With DFT (PBE), we obtain for AsFeO3 in R3m an electron effective mass of 4.44 m₀.
Calculations on TiSn2SiO8 in I-4m2 with PBE+U yield an electron effective mass of 0.38 m₀.
Calculations on SnSiO4 in P2 with revPBE+D3(BJ) yield an electron effective mass of 0.49 m₀.
With DFT (PBEsol), we obtain for AlRbPBr in Cc an electron effective mass of 0.29 m₀.
Calculations on Ga2SrP2 in P63/mmc with DFT (PBE) (remark: doubtful: the gap is so narrow that the bands may be inverted) yield an electron effective mass of 0.28 m₀.
With PBE+D3, we obtain for Li5PO in F-43m an electron effective mass of 0.16 m₀.
With LAK, we obtain for NaK3Te2O8 in P-3m1 an electron effective mass of 0.53 m₀.
With mBJ, we obtain for HAlO2 in Cmc21 (-0.8% biaxial strain in the (010) plane) an electron effective mass of 0.47 m₀.
With DFT-LDA, we obtain for Sb2Se3 in Pnma (+1.5% uniaxial strain along [010], other dimensions held) (remark: doubtful) an electron effective mass of 0.24 m₀. Experimentally, unstrained Sb2Se3 (Pnma) has an electron mass of 2.2 m_e.
Calculations on Zn2Cd4S3Se3 in P3m1 with DFT (PBE) yield an electron effective mass of 0.09 m₀.
Calculations on PbSi2C3 in Imm2 (uniaxial [010] strain of +0.8%) with PBEsol+D3(BJ) yield an electron effective mass of 0.28 m₀.
With r2SCAN+D3(BJ), we obtain for ordered In0.5Al0.5N in P3m1 ((0001) in-plane biaxial strain of +1.5%) an electron effective mass of 0.17 m₀.
Calculations on InSc6YN8 in Pmm2 ((001) in-plane biaxial strain of -0.75%) with DFT (PBE) (remark: doubtful: the gap is so narrow that the bands may be inverted) yield an electron effective mass of 0.27 m₀.
With DFT (PBEsol), we obtain for ilmenite-type NbLiO3 in R-3 (remark: doubtful) an electron effective mass of 2.27 m₀.
Calculations on barium monoferrite (BaFe2S4) in I4/m (+0.8% biaxial strain in the (001) plane) with DFT (PBE) yield an electron effective mass of 4.14 m₀.
Calculations on fluoroperovskite CaCsF3 ((001) in-plane biaxial strain of +3%) with DFT (PBEsol) yield an electron effective mass of 0.46 m₀.
With rev-vdW-DF2, we obtain for ZnPbS2 in R3m an electron effective mass of 0.48 m₀.
Calculations on rutile TiO2 ((001) in-plane biaxial strain of -2%) with DFT (PBEsol) (remark: doubtful) yield an electron effective mass of 0.84 m₀. In experiments on unstrained TiO2 (anatase, I41/amd), the electron mass is 1 m_e (smallest effective mass, slightly oxygen-deficient).
Calculations on ordered Na0.5Li0.5Ge in C2/c with DFT (PBE) (remark: doubtful: the gap is so narrow that the bands may be inverted) yield an electron effective mass of 0.53 m₀.
With DFT (PBE), we obtain for Te-I an electron effective mass of 0.07 m₀. In the lab, it shows an electron mass of 0.08 m_e (density-of-states).
Calculations on Sc4InN5 in C2/m (+2% biaxial strain in the (001) plane, other dimensions held) with DFT (PBEsol) yield an electron effective mass of 0.44 m₀.
With GLLB-SC, we obtain for PbCdS2 in P3m1 (at 0.5 GPa) an electron effective mass of 0.47 m₀.
Calculations on Ta2YScO8 in C2 with revPBE (remark: doubtful) yield an electron effective mass of 1.41 m₀.
Calculations on ordered Hg0.2Zn0.8Te in I-4 with DFT (PBEsol) yield an electron effective mass of 0.06 m₀.